Calculated properties

When a freestanding (011)-oriented monoclinic Hf0.5Zr0.5O2 (P21/c) thin film with a thickness of 8 cation layers (Hf and Zr ordered in alternating planes, 1 × (O → NH) per face per 38 Å² surface cell) is calculated with LDA on r2SCAN+rVV10 geometries (remark: not checked against measurements; sensitive to the arrangement of H), the magnitude of the vacuum-level step across the film is 0.04 eV. When a freestanding (100)-oriented antipolar Pbca HfO2 thin film with a thickness of 6 cation layers (hkl in the 10.0 × 5.2 × 5.0 Å cell setting, 2 NH3/26 Å² adsorbed on each face) is calculated with HSE06 on r2SCAN+rVV10 geometries (remark: not checked against measurements; sensitive to the arrangement of H), the magnitude of the vacuum-level step across the film is 0.00 eV and the Δ(E_vac − E_VBM) relative to the bare film (bulk VBM, mean of the two faces) is -2.63 eV. When a freestanding (111)-oriented monoclinic ZrO2 (P21/c) thin film with a thickness of 5 cation layers (NH-for-O exchange at a coverage of 2 per 49 Å² on each surface) is calculated with r2SCAN+rVV10 (remark: not checked against measurements; sensitive to the arrangement of H), the magnitude of the vacuum-level step across the film is 0.00 eV and the Δ(E_vac − E_VBM) relative to the bare film (bulk VBM, mean of the two faces) is -0.91 eV. We ran r2SCAN+rVV10 on an isolated slab of 6 cation layers cut parallel to the (-201) plane of β-Ga2O3 (space group C2/m) (12.2 × 3.0 × 5.8 Å cell setting, 2×1 lateral supercell, uptake of 2 HF per 45 Å² of each surface) (remark: not checked against measurements; sensitive to the arrangement of H) and found that its magnitude of the vacuum-level step across the film is 0.00 eV and its Δ(E_vac − E_VBM) relative to the bare film (bulk VBM, mean of the two faces) is -1.24 eV. When a free-standing TiO2(110) thin film (rutile, P42/mnm, 4 cation layers) (2×1 slab model with a 38 Å² cross section, 5 H2O added to each of its two faces) is calculated with r2SCAN on r2SCAN+rVV10 geometries (remark: not checked against measurements; some molecules are loosely bound and turn easily; sensitive to the arrangement of H), the magnitude of the vacuum-level step across the film is 0.00 eV. When an unsupported 5-cation-layer slab model of the (111) surface of cubic fluorite CeO2 (Fm-3m) (H2O uptake: 3 per 51 Å² per face) is calculated with r2SCAN on r2SCAN+rVV10 geometries (remark: not checked against measurements; sensitive to the arrangement of H), the magnitude of the vacuum-level step across the film is 0.43 eV. When a free-standing (11-20) film of 10 cation layers cut from wurtzite (P63mc) ZnO (with 3 HF taken up on each face per 29 Å² cell) is calculated with LDA on r2SCAN+rVV10 geometries (remark: not checked against measurements; sensitive to the arrangement of H), the magnitude of the vacuum-level step across the film is 0.00 eV. When a (001) slab in vacuum with 6 cation layers cleaved from bulk θ-Al2O3 (space group C2/m) (indexed on a 11.8 × 2.9 × 5.6 Å cell, 2×1 cell, with 2 × (O replaced by NH) on each face per 34 Å² cell) is calculated with LDA on r2SCAN+rVV10 geometries (remark: not checked against measurements; sensitive to the arrangement of H), the magnitude of the vacuum-level step across the film is 0.00 eV. When the 10-cation-layer free-standing (110) slab of NaCl-type MgO (Fm-3m) (2×2 slab model with a 50 Å² cross section, 3 H2O added to each of its two faces) is calculated with r2SCAN on r2SCAN+rVV10 geometries (remark: not checked against measurements; sensitive to the arrangement of H), the magnitude of the vacuum-level step across the film is 0.14 eV.